| compound | space group | case | measured | method | heat of formation [eV atom⁻¹] |
|---|---|---|---|---|---|
| RuCrLaSrO6 | P2 | - | - | r²SCAN | -2.60 |
| TaHfC2 | R-3m | - | - | r²SCAN | -0.94 |
| IrFeV2 | Fm-3m | - | - | r²SCAN | -0.26 |
| ScGa3O6 | C2/m | - | - | r²SCAN | -2.52 |
| SnAlAgS4 | Imma | - | - | r²SCAN | -0.72 |
| WHfBaO6 | P212121 | - | - | r²SCAN | -3.14 |
| Y2HfO5 | C2/m | - | - | r²SCAN | -3.83 |
| MgS | F-43m | - | MgS (Fm-3m): formation enthalpy = -346 kJ/mol (298.15 K) | r2SCAN+rVV10 | -1.64 |
| Hf2Ca3Ge | Fd-3m | - | - | r²SCAN | 0.02 |
| CuNiV2 | I4/mmm | - | - | r²SCAN | -0.03 |
| Ba2AgC | C2/m | - | - | r²SCAN | -0.14 |
| Al3O4 | P-3m1 | - | - | r²SCAN | -2.75 |
| Ga4AgP3Se2 | I-4m2 | - | - | r2SCAN+rVV10 | -0.50 |
| Nb2Ta2C3 | C2/m | - | - | r²SCAN | -0.69 |
| Zn2Ga3Ge2 | R-3m | no spin | - | r²SCAN | 0.05 |
| Hf2CuO5 | P-1 | - | - | r²SCAN | -2.84 |
| CuLaSb2O5 | P21 | spin polarization neglected | - | r2SCAN+rVV10 | -1.96 |
| half-Heusler RuZrSb | - | - | - | r²SCAN | -0.66 |
| BiInHfSe | P4/nmm | - | - | r2SCAN+rVV10 | -0.50 |
| Fe2CoPd | Fm-3m | - | - | r²SCAN | -0.01 |
| CoSr5P4 | P-1 | - | - | r²SCAN | -1.09 |
| IrHfSiTe6 | P2/m | - | - | r2SCAN+rVV10 | -0.47 |
| Li2TaMoCo4 | P4/mmm | - | - | GGA-PBEsol | 0.04 |
| ZrCrCoO5 | P4/nmm | - | - | r2SCAN+U | -2.32 |
| CoPd5Ge3 | Amm2 | no spin | - | r²SCAN | -0.32 |
| Pd3InAs3 | P21 | - | - | r2SCAN+rVV10 | -0.38 |
| Cr6TeO12 | R-3 | - | - | r²SCAN | -1.96 |
| Ta2Se5 | Pmmn | - | - | r2SCAN+rVV10 | -0.76 |
| TaMgSbO6 | P42nm | - | - | r2SCAN+rVV10 | -2.59 |
| InCuMn2 | F-43m | - | - | r²SCAN | -0.03 |
| MgCdSi | Pm | - | - | r²SCAN | -0.03 |
| Ni3NbSe5 | P21/m | - | - | r2SCAN+rVV10 | -0.56 |